Simulation summary

Formula	Symmetry	Method	Volume by a learned potential, on a structure that it relaxed and DFT didn't [Å³ per atom]	Formation energy by a learned potential, on a structure that it relaxed and DFT didn't [eV per atom]	Energy above rivals by a learned potential, on a structure that it relaxed and DFT didn't [meV per atom]
Sr2TeO5	Pnnm, orthorhombic	a learned potential, on a structure that the potential relaxed and DFT didn't	16.92	-2.236	195